Crystal; Symmetry; Case; Theory; Remark; Substitution energy [eV]
Heusler TiCu2Al; -; In(Al), 1-in-8 replacement; r²SCAN-L; doubtful: it includes the strain energy of another functional's geometry; 0.8
WPt2; Immm; Zr(W), 1-in-9 replacement; PBEsol; -; -1.9
SrAuSi; P-3m1; Ca(Sr), 1-in-18 replacement; r2SCAN; -; 0.1
InAl4PAs4; Imm2; Si(Al) (site 2 of 4), 1-in-20 replacement; r²SCAN+D3(BJ)-ATM; doubtful; 2.0
HfZr3C2N2; Pmm2; Ti(Zr) (site 3 of 3), 1-in-12 replacement; OFR2; doubtful: it includes the strain energy of another functional's geometry; 0.4
In3Se4; P-43m; S(Se), 1-in-16 replacement; PBEsol; -; -0.1
La5Pb3S; P6_3/mcm; Ga(Pb), 1-in-12 replacement; PBEsol; -; 0.8
monoclinic diarsenic tritelluride; -; Au(As) (6-fold site), 1-in-12 replacement; rev-vdW-DF2; -; 0.5
Ca3MgPd8; R3m; Cd(Ca) (next to 3 Ca, 1 Mg and 12 Pd), 1-in-12 replacement; MACE-MPA-0 (machine-learned potential); -; 1.3
In4Ga4P7As; Cm; Cd(In) (site 1 of 4), 1-in-12 replacement; PBEsol; -; 0.9
columbium carbide; P6_3/mmc; Ta(Nb) (site 1 of 2), 1-in-24 replacement; optPBE-vdW; doubtful: it includes the strain energy of another functional's geometry; 0.0
MoIr2Rh; Cmcm; Mn substituting for Rh, 1 in 8; PBEsol; -; 0.0